Compound & Space group & System & Theory & Electron effective mass m* [m_e] \\
\hline
K₂SnAs₂ & Ibam, orthorhombic & -0.8% uniaxial strain along [010] & DFT (PBEsol) & 0.16 \\